CrIr2Zn (P4/mmm), neutral Cr vacancy, 32-atom cell
functional: r2SCAN
mean radial displacement of the defect's first coordination shell (positive outward): -0.032 Å
greatest distance moved by any host atom: 0.074 Å

HfTi2Se, (110)-cut slab, thickness t ≈ 10 Å (ordered-cell indices)
functional: HSE06
electron work function: 3.24 eV

Ta5Nb2N7 (P-6m2), V substituting for Nb, 25% V
functional: HISS+SOC
theoretical energy gap between occupied and unoccupied states: 0.000 eV

Ta2MnRu (P4/mmm), (110) surface, 8.7 Å film
functional: MACE-MPA-0 (machine-learned potential)
γ_surf: 2.17 J m⁻²

KAgReBr3Cl3 (P1)
functional: HSE06
formation energy per atom: -0.94 eV atom⁻¹

triclinic CdAl2S3Se (P1, #1)
functional: HSE06
theoretical widest band gap in the vicinity of the Fermi level: 3.559 eV
theoretical energy gap between occupied and unoccupied states: 3.559 eV

orthorhombic In3Sn3GaBi (Pmm2, #25)
functional: GAM
remark: doubtful: it includes the strain energy of another functional's geometry
enthalpy of mixing ΔH_mix from the P4/mmm end members In6GaBi and Sn6GaBi: 24.39 meV per atom

SrLaRh2N2 (P-4m2), P substituting for N, 1 in 8
functional: r2SCAN
substitution energy: 1.00 eV

Na2ZrSe3 (C2/m)
functional: MACE-MPA-0+D3(BJ) (machine-learned potential)
formation energy per atom: -1.35 eV atom⁻¹

ordered WS1.5Te0.5, vanadium dopant on a W site (next to 5 S and 1 Te) in a sheet, 1/12 substitution
functional: HSE06+SOC
theoretical widest band gap in the vicinity of the Fermi level: 0.985 eV
theoretical energy gap between occupied and unoccupied states: 0.431 eV
total spin magnetic moment of the cell: 1.012 μ_B
largest single-site spin moment (m_max): 1.048 μ_B
largest magnitude of the atomic orbital moment μ_L: 0.262 μ_B

CsVP2S7 (C2), neutral S-on-P antisite, 33-atom cell, from the pure elements
functional: HSE06
formation enthalpy: 3.13 eV

monoclinic yttrium sesquioxide, H_O center (site 5 of 5), 1/18 substitution
functional: HSE06
substitution energy: 6.10 eV

Ag2GeSbS4 (Pmn21), (110) surface, 10.3 Å film
functional: r2SCAN
electron affinity: 3.45 eV

orthorhombic Y2AgCu4Ga3 (C222, #21), Si_Ga center (4-fold site), 1/9 substitution
functional: r2SCAN
electronic DOS in a window of about ±0.4 eV centered on the Fermi energy: 0.486 states/eV per atom

orthorhombic MnAl6, Ag_Mn center, 1/6 substitution
functional: TPSS
electronic DOS in a window of about ±0.4 eV centered on the Fermi energy: 0.330 states/eV per atom

cubic Ba2TiRuO6 (Fm-3m, #225)
functional: SevenNet-0 (machine-learned potential)
volume per atom: 13.2 Å3/atom

cadmium diiodide (CdI2), S_I center in a sheet, 1/24 substitution
functional: PBEsol
ionization potential: 6.25 eV

hexagonal Zr6VGa2 (10-10) surface (P-62m, #189), 19.6 Å slab
functional: PBEsol
avg. NN distance r_NN: 2.767 Å
vertical distance between the film's topmost and bottommost nuclei: 17.73 Å
minimum interatomic distance: 2.636 Å

MoPd2 (I4/mmm), neutral Mo vacancy, 27-atom cell, Pd-rich
functional: r2SCAN
formation enthalpy: 1.42 eV

orthorhombic CuGa2AsSe2 (110) surface (Cmc2_1, #36), 11.9 Å slab
functional: PBEsol
electron affinity: 4.08 eV

orthorhombic Sn4As3S (Cmmm, #65), S_Sn^× center (next to 5 As and 1 S), supercell of 32 atoms
functional: r2SCAN
mean radial displacement of the defect's first coordination shell (positive outward): 0.050 Å
greatest distance moved by any host atom: 0.284 Å

Mg3RhCu2 (P-3m1), neutral Mg-on-Cu antisite, 36-atom cell
functional: r2SCAN+D3(BJ)-ATM
electronic DOS in a window of about ±0.4 eV centered on the Fermi energy: 0.391 states/eV per atom

tetragonal Sc5Pd4Zn (P4/mmm, #123)
functional: LDA
theoretical E_g: 0.00 eV

Y3Rh9Sn3Si2 (P-62m), Sc substituting for Y, 1 in 6
functional: HSE06
electronic DOS in a window of about ±0.4 eV centered on the Fermi energy: 0.194 states/eV per atom

tetragonal CaMgLa2 (110) surface (P4mm, #99), 13.0 Å slab
functional: r2SCAN+SOC
electronic DOS in a window of about ±0.2 eV centered on the Fermi energy: 1.205 states/eV per atom

hexagonal HfTiPd4Al2 (P-6m2, #187), Si_Al center, 1/8 substitution
functional: PBEsol
electronic DOS in a window of about ±0.4 eV centered on the Fermi energy: 0.573 states/eV per atom

tetragonal Al3B2As5 (100) surface (I-4m2, #119), 3.7 Å slab
functional: HISS
theoretical E_g: 2.39 eV

scheelite-type barium tungsten oxide (I4_1/a, #88), Ru_W center, 1/8 substitution
functional: r2SCAN+rVV10
substitution energy: 6.43 eV

YFBr2, I_Br center in a sheet, 1/18 substitution
functional: r2SCAN
electron affinity: 3.54 eV

trigonal V4Au2CN (10-10) surface (P-3m1, #164), 5.0 Å slab
functional: PET-OMat-S (machine-learned potential)
γ_surf: 2.17 J m⁻²

monoclinic BaSr3Au4Sn2 (C2, #5)
functional: r2SCAN
formation energy per atom: -0.81 eV atom⁻¹

tetragonal CdZn2SSe2 (I-4m2, #119), Va_Se^× center, 30-atom supercell, elemental reference states
functional: r2SCAN
formation enthalpy: 2.80 eV